DFT results

compound, symmetry, functional, result, lab value
Li8O6Si, P63cm, DFT-r2SCAN, electron density of states mass 0.65 m_e; effective density of conduction states at 300 K 1.3e+19 per cm³; distance to the next conduction band 0.75 eV; hole mass 7.9 m_e; hole density of states mass 12 m_e; effective density of valence states at 300 K 1.1e+21 per cm³, -
SnS, Cmc21, r²SCAN+rVV10, bulk over shear modulus 1.41; longitudinal sound speed 3.36 km/s; transverse sound speed 2.03 km/s; mean sound speed 2.24 km/s; Debye temperature 230 K; minimum lattice thermal conductivity 0.49 W/(m K), "SnS (Pnma): longitudinal speed of sound = 3715 m/s (ultrasonic pulse echo), transverse speed of sound = 1701 m/s (ultrasonic pulse echo), Debye temperature = 190 K (effective lattice temperature seen by Sn, high-temperature region, 119Sn Mössbauer recoil-free fraction)"